Simulation summary

We ran PBEsol on ordered In0.75Ga0.25Sb (P3m1) (+4.5% isotropic strain within the (0001) plane) and found that its mean in-plane stress, positive in tension is 3.575 GPa.
We ran PBEsol on ordered W0.5Mo0.5O3 (Pmm2) (+2% isotropic strain within the (010) plane) and found that its mean in-plane stress, positive in tension is 6.573 GPa.
When SnTiBa2O6 (P4/mmm) (-2% isotropic strain within the (110) plane) is calculated with PBE, the mean in-plane stress, positive in tension is -6.891 GPa.
When HfWO5 (C2) (+3.6% biaxial strain in the (100) plane) is calculated with PBEsol, the mean in-plane stress, positive in tension is 8.501 GPa.
We ran PBEsol on Co6WTa (P-6m2) (-2.4% isotropic strain within the (11-20) plane) (remark: doubtful) and found that its mean in-plane stress, positive in tension is -13.98 GPa.
When fluorite-type CoSi2 (Fm-3m) (+1.5% biaxial strain in the (001) plane) is calculated with PBEsol (remark: doubtful), the mean in-plane stress, positive in tension is 3.222 GPa.
When TlTe (I4/mcm) (-1% isotropic strain within the (100) plane) is calculated with PBE, the mean in-plane stress, positive in tension is -0.466 GPa.
We ran PBEsol on β-Ge3N4 (P6_3/m) (+1% isotropic strain within the (0001) plane) and found that its mean in-plane stress, positive in tension is 4.022 GPa.
We ran PBE on NbHf3O8 (P-4m2) (+1% isotropic strain within the (001) plane) and found that its mean in-plane stress, positive in tension is 5.417 GPa.
When InGaO3 (R3c) (+3% equibiaxial strain in (0001), other strain components zero) is calculated with PBE, the mean in-plane stress, positive in tension is 11.15 GPa.
We ran MS2 on Sn2GeTe3 (P-3m1) (-2% isotropic strain within the (0001) plane) and found that its mean in-plane stress, positive in tension is -1.505 GPa.
When CoPt2CrO4 (C2/m) (-1.5% isotropic strain within the (001) plane) is calculated with PBEsol, the mean in-plane stress, positive in tension is -6.824 GPa.
When β-quartz SiO2 (+2% equibiaxial strain in (11-20), other strain components zero) is calculated with r2SCAN, the mean in-plane stress, positive in tension is 6.376 GPa.
When VHfS4 (P-3m1) (-1.2% isotropic strain within the (0001) plane) is calculated with rev-vdW-DF2, the mean in-plane stress, positive in tension is -2.084 GPa.
We ran RPBE on cubic perovskite MgKF3 (+1% equibiaxial strain in (110), other strain components zero) and found that its mean in-plane stress, positive in tension is 1.342 GPa.
When Ga2PbO4 (Cc) (-1.5% isotropic strain within the (001) plane) is calculated with GFN1-xTB (tight binding), the mean in-plane stress, positive in tension is -1.377 GPa.
When Ba2AgSb (Fm-3m) (+3% biaxial strain in the (001) plane, other dimensions held) is calculated with PBEsol, the mean in-plane stress, positive in tension is 2.116 GPa.
When Al2LuLaO6 (Pmma) (-3.6% isotropic strain within the (010) plane) is calculated with PBE, the mean in-plane stress, positive in tension is -17.46 GPa.
When Sb2Te3 (R-3m) (-3% isotropic strain within the (0001) plane) is calculated with PBE+D3(BJ), the mean in-plane stress, positive in tension is -2.021 GPa.
We ran PBEsol on HfSiSe (P4/nmm) (-1% isotropic strain within the (001) plane) and found that its mean in-plane stress, positive in tension is -2.365 GPa.
We ran rev-vdW-DF2 on SbTe4 (P4/mcc) (+2.4% isotropic strain within the (001) plane) and found that its mean in-plane stress, positive in tension is 1.534 GPa.
When ordered Ge0.125Si0.875 (R3m) (-4.5% equibiaxial strain in (0001), other strain components zero) is calculated with LDA, the mean in-plane stress, positive in tension is -12.65 GPa.
We ran PBE on ordered InGa0.5Al0.5O3 (P-6m2) (+3% equibiaxial strain in (11-20), other strain components zero) and found that its mean in-plane stress, positive in tension is 10.25 GPa.
When GeSi2O6 (C222) (+0.8% isotropic strain within the (001) plane) is calculated with PBE, the mean in-plane stress, positive in tension is 0.749 GPa.
We ran r2SCAN on ordered Hf0.5Zr0.25Ti0.25O2 (P-42m) (+1.2% isotropic strain within the (001) plane) and found that its mean in-plane stress, positive in tension is 5.390 GPa.
We ran PBE on ordered CdSn0.5Ge0.5O3 (R3) (+2.4% isotropic strain within the (0001) plane) and found that its mean in-plane stress, positive in tension is 6.922 GPa.
We ran PBEsol on Sn4AuIn4Ag (C2) (+0.8% isotropic strain within the (010) plane) and found that its mean in-plane stress, positive in tension is 0.554 GPa.
We ran PBEsol on t-HfO2 (+2% equibiaxial strain in (110), other strain components zero) and found that its mean in-plane stress, positive in tension is 8.694 GPa.
When ordered W0.75Mo0.25O3 (P4mm) (+1.6% equibiaxial strain in (001), other strain components zero) is calculated with PBE, the mean in-plane stress, positive in tension is 7.513 GPa.
We ran PBEsol on VMnNP (Cc) (+1.6% equibiaxial strain in (001), other strain components zero) and found that its mean in-plane stress, positive in tension is 6.080 GPa.
We ran PBE on Bi2Se (P-3m1) (+3% equibiaxial strain in (10-10), other strain components zero) and found that its mean in-plane stress, positive in tension is 1.832 GPa.
We ran PBE on Cu6In3Al2GaO12 (P-31m) (+1% biaxial strain in the (0001) plane) (remark: doubtful) and found that its mean in-plane stress, positive in tension is 1.984 GPa.